Calculated properties

r²SCAN run on scandium trialuminide (Al₃Sc) (Pm3̄m, no. 221), L12, [100] uniaxial compression, all other stresses zero finished: bond distance r_Al–Sc (bond stretched most by the load, compressive strain 0%) = 2.887 Å, bond distance r_Al–Sc (bond stretched most by the load, compressive strain 0.8%) = 2.891 Å, bond distance r_Al–Sc (bond stretched most by the load, compressive strain 2%) = 2.897 Å, bond distance r_Al–Sc (bond stretched most by the load, compressive strain 4%) = 2.910 Å, bond distance r_Al–Sc (bond stretched most by the load, compressive strain 6%) = 2.925 Å, bond distance r_Al–Sc (bond stretched most by the load, compressive strain 8%) = 2.944 Å